DFT (r2SCAN) predicts that an O atom (bonded to 2 Ga and 1 Zn; 3.52 Å from the defect) at interstitial H (charge -1; as H on metal; nearest metals Ga at 1.6 Å, Ga at 1.7 Å, Ga at 2.9 Å, Ga at 3.1 Å and Ga at 3.2 Å) in amorphous In-Ga-Zn oxide (In:Ga:Zn = 1:4:1) (remark: such values missed their lab check; a learned potential made the glass; usually not the lowest form at this charge; the sign means little, as η is near 1) has a quadrupole coupling C_Q of ¹⁷O of -4.79 MHz and a field-gradient asymmetry η of 0.95.
scalar-relativistic LDA gives a free pair of neutral sulfur and argon atoms (different orbitals for different spins, lowest state found) (remark: unlike r2SCAN's) a net number of unpaired spins (0.15 Å apart) of 0.00, a net number of unpaired spins (0.2 Å apart) of 0.00 and a net number of unpaired spins (0.25 Å apart) of 0.00.
RPBE//rev-vdW-DF2 predicts that c-[C(CH2CH2)CHCHCHCHCH]* + O* → c-[C(CHCH2)CHCHCHCHCH]* + OH* on Ru(10-15) (remark: not checked against measurements) has a reaction energy (each species adsorbed separately) of -0.19 eV.
binary-encounter-Bethe (BEB) theory on Hartree-Fock orbitals with an ωB97M-V threshold gives gaseous SiH2(NEtMe) (name: (ethylmethylamido)dihydridosilicon) (remark: not checked against measurements) a peak total electron-impact ionization cross section of 14.3 Å² and an electron energy at the peak of the ionization cross section of 71 eV.